crystal & method & formation energy from the elements [eV per atom] \\
\hline
Heusler Ni₂NbGa & DFT-PBE & -0.3 \\